Computed values

Q: What does GGA-PBEsol give for ordered In<sub>0.2</sub>Ga<sub>0.2</sub>Al<sub>0.6</sub>P (R3m) (remark: doubtful)?
A: The mean electronic relative permittivity is 9.236 and the long-wavelength refractive index (mean over directions) is 3.039.

Q: What does rSCAN give for ZrMoGe2Sb2 (P4mm)?
A: The formation energy is -0.34 eV per atom.